When tetragonal Na$_2$AlBS$_4$ in I$\bar{4}$, #82 is calculated with r2SCAN meta-GGA, the electronic permittivity is 4.28.